[r2SCAN meta-GGA] Sr-Rh-Pt-Ga compound SrRhPtGa2 [P4/nmm]: interband part of Im ε(ω) at a photon energy of 0.5 eV = 61, interband part of Im ε(ω) at a photon energy of 0.75 eV = 37, interband part of Im ε(ω) at a photon energy of 1 eV = 23, interband part of Im ε(ω) at a photon energy of 1.25 eV = 25, interband part of Im ε(ω) at a photon energy of 1.5 eV = 30, interband part of Im ε(ω) at a photon energy of 2 eV = 20
[r2SCAN meta-GGA] Sc-Ni-Au compound Sc4Ni3Au [R-3m]: interband part of Im ε(ω) at a photon energy of 0.5 eV = 19, interband part of Im ε(ω) at a photon energy of 0.75 eV = 11, interband part of Im ε(ω) at a photon energy of 1 eV = 11, interband part of Im ε(ω) at a photon energy of 1.25 eV = 7.0, interband part of Im ε(ω) at a photon energy of 1.5 eV = 5.7, interband part of Im ε(ω) at a photon energy of 2 eV = 6.7
[r2SCAN meta-GGA] yttrium iridium silicide (YIr3Si2) [P6/mmm]: interband part of Im ε(ω) at a photon energy of 3 eV = 7.4, interband part of Im ε(ω) at a photon energy of 5 eV = 7.3
[r2SCAN meta-GGA] Ta-Nb-W compound TaNbW2 [F-43m]: interband part of Im ε(ω) at a photon energy of 3 eV = 19, interband part of Im ε(ω) at a photon energy of 5 eV = 19
[r2SCAN meta-GGA] Sc4GeCBi [Cmcm]: interband part of Im ε(ω) at a photon energy of 0.5 eV = 19, interband part of Im ε(ω) at a photon energy of 0.75 eV = 20, interband part of Im ε(ω) at a photon energy of 1 eV = 20, interband part of Im ε(ω) at a photon energy of 1.25 eV = 14, interband part of Im ε(ω) at a photon energy of 1.5 eV = 13, interband part of Im ε(ω) at a photon energy of 2 eV = 15
[r2SCAN meta-GGA] Mg-Ru-Rh compound MgRuRh6 [P4/mmm]: interband part of Im ε(ω) at a photon energy of 0.5 eV = 121, interband part of Im ε(ω) at a photon energy of 0.75 eV = 97, interband part of Im ε(ω) at a photon energy of 1 eV = 94, interband part of Im ε(ω) at a photon energy of 1.25 eV = 89, interband part of Im ε(ω) at a photon energy of 1.5 eV = 63, interband part of Im ε(ω) at a photon energy of 2 eV = 36
[r2SCAN meta-GGA] Ag-Zn-Al compound Ag3Zn7Al [P3m1]: interband part of Im ε(ω) at a photon energy of 0.5 eV = 137, interband part of Im ε(ω) at a photon energy of 0.75 eV = 82, interband part of Im ε(ω) at a photon energy of 1 eV = 54, interband part of Im ε(ω) at a photon energy of 1.25 eV = 41, interband part of Im ε(ω) at a photon energy of 1.5 eV = 37, interband part of Im ε(ω) at a photon energy of 2 eV = 23
[r2SCAN meta-GGA] La-Ag-Au-Sn compound La2AgAu3Sn4 [P-4m2]: interband part of Im ε(ω) at a photon energy of 0.5 eV = 40, interband part of Im ε(ω) at a photon energy of 0.75 eV = 26, interband part of Im ε(ω) at a photon energy of 1 eV = 23, interband part of Im ε(ω) at a photon energy of 1.25 eV = 25, interband part of Im ε(ω) at a photon energy of 1.5 eV = 26, interband part of Im ε(ω) at a photon energy of 2 eV = 21
[r2SCAN meta-GGA] Y-Ag-Al compound YAgAl3 [I4mm]: interband part of Im ε(ω) at a photon energy of 0.5 eV = 16, interband part of Im ε(ω) at a photon energy of 0.75 eV = 63, interband part of Im ε(ω) at a photon energy of 1 eV = 30, interband part of Im ε(ω) at a photon energy of 1.25 eV = 30, interband part of Im ε(ω) at a photon energy of 1.5 eV = 33, interband part of Im ε(ω) at a photon energy of 2 eV = 27
[r2SCAN meta-GGA] Pt-Cu-Au compound PtCuAu2 [P4mm]: interband part of Im ε(ω) at a photon energy of 3 eV = 9.2, interband part of Im ε(ω) at a photon energy of 5 eV = 5.4
[r2SCAN meta-GGA] GdCu4Au [F-43m]: interband part of Im ε(ω) at a photon energy of 0.5 eV = 123, interband part of Im ε(ω) at a photon energy of 0.75 eV = 55, interband part of Im ε(ω) at a photon energy of 1 eV = 24, interband part of Im ε(ω) at a photon energy of 1.25 eV = 9.9, interband part of Im ε(ω) at a photon energy of 1.5 eV = 8.0, interband part of Im ε(ω) at a photon energy of 2 eV = 18
[r2SCAN meta-GGA] terbium nickel germanide (TbNiGe3) [Cmmm]: interband part of Im ε(ω) at a photon energy of 0.5 eV = 31, interband part of Im ε(ω) at a photon energy of 0.75 eV = 27, interband part of Im ε(ω) at a photon energy of 1 eV = 21, interband part of Im ε(ω) at a photon energy of 1.25 eV = 27, interband part of Im ε(ω) at a photon energy of 1.5 eV = 24, interband part of Im ε(ω) at a photon energy of 2 eV = 22
[r2SCAN meta-GGA] Ba-Pd-Ga compound Ba2Pd5Ga4 [Fmmm]: interband part of Im ε(ω) at a photon energy of 0.5 eV = 81, interband part of Im ε(ω) at a photon energy of 0.75 eV = 75, interband part of Im ε(ω) at a photon energy of 1 eV = 44, interband part of Im ε(ω) at a photon energy of 1.25 eV = 25, interband part of Im ε(ω) at a photon energy of 1.5 eV = 16, interband part of Im ε(ω) at a photon energy of 2 eV = 11
[r2SCAN meta-GGA] titanium niobium carbide (TiNb2C3) [C2/m]: interband part of Im ε(ω) at a photon energy of 0.5 eV = 42, interband part of Im ε(ω) at a photon energy of 0.75 eV = 17, interband part of Im ε(ω) at a photon energy of 1 eV = 9.7, interband part of Im ε(ω) at a photon energy of 1.25 eV = 7.9, interband part of Im ε(ω) at a photon energy of 1.5 eV = 8.2, interband part of Im ε(ω) at a photon energy of 2 eV = 9.4
[r2SCAN meta-GGA] calcium silver germanide (Ca2AgGe2) [C2/m]: interband part of Im ε(ω) at a photon energy of 3 eV = 15, interband part of Im ε(ω) at a photon energy of 5 eV = 5.8
[r2SCAN meta-GGA] BaSn2 [Fd-3m]: interband part of Im ε(ω) at a photon energy of 3 eV = 12, interband part of Im ε(ω) at a photon energy of 5 eV = 5.5
[r2SCAN+rVV10] Sr-Rh-Pt-Bi compound Sr2Rh3PtBi4 [P-4m2]: interband part of Im ε(ω) at a photon energy of 3 eV = 7.1, interband part of Im ε(ω) at a photon energy of 5 eV = 8.1
[r2SCAN meta-GGA] lanthanum yttrium zirconium phosphide (La2YZrP4) [P2/m]: interband part of Im ε(ω) at a photon energy of 3 eV = 9.2, interband part of Im ε(ω) at a photon energy of 5 eV = 9.3
[r2SCAN meta-GGA] CCa2Ir2Si2 [C2/m]: interband part of Im ε(ω) at a photon energy of 3 eV = 11, interband part of Im ε(ω) at a photon energy of 5 eV = 7.9
[r2SCAN meta-GGA] magnesium hafnium arsenide (MgHfAs2) [R-3m]: interband part of Im ε(ω) at a photon energy of 3 eV = 6.0, interband part of Im ε(ω) at a photon energy of 5 eV = 14
[r2SCAN meta-GGA] Sr-Mg-Pd compound Sr2MgPd2 [Fdd2]: interband part of Im ε(ω) at a photon energy of 0.5 eV = 75, interband part of Im ε(ω) at a photon energy of 0.75 eV = 52, interband part of Im ε(ω) at a photon energy of 1 eV = 38, interband part of Im ε(ω) at a photon energy of 1.25 eV = 24, interband part of Im ε(ω) at a photon energy of 1.5 eV = 15, interband part of Im ε(ω) at a photon energy of 2 eV = 8.6
[r2SCAN meta-GGA] Ba2Ir3ZnSn4 [P-4m2]: interband part of Im ε(ω) at a photon energy of 0.5 eV = 78, interband part of Im ε(ω) at a photon energy of 0.75 eV = 40, interband part of Im ε(ω) at a photon energy of 1 eV = 25, interband part of Im ε(ω) at a photon energy of 1.25 eV = 22, interband part of Im ε(ω) at a photon energy of 1.5 eV = 20, interband part of Im ε(ω) at a photon energy of 2 eV = 17
[r2SCAN meta-GGA] Sr-Pd-Au-Al compound Sr2PdAuAl4 [Amm2]: interband part of Im ε(ω) at a photon energy of 0.5 eV = 53, interband part of Im ε(ω) at a photon energy of 0.75 eV = 42, interband part of Im ε(ω) at a photon energy of 1 eV = 25, interband part of Im ε(ω) at a photon energy of 1.25 eV = 18, interband part of Im ε(ω) at a photon energy of 1.5 eV = 15, interband part of Im ε(ω) at a photon energy of 2 eV = 10
[r2SCAN meta-GGA] samarium platinum phosphide (Sm2Pt6P3) [I4_1/amd]: interband part of Im ε(ω) at a photon energy of 0.5 eV = 59, interband part of Im ε(ω) at a photon energy of 0.75 eV = 33, interband part of Im ε(ω) at a photon energy of 1 eV = 23, interband part of Im ε(ω) at a photon energy of 1.25 eV = 18, interband part of Im ε(ω) at a photon energy of 1.5 eV = 17, interband part of Im ε(ω) at a photon energy of 2 eV = 17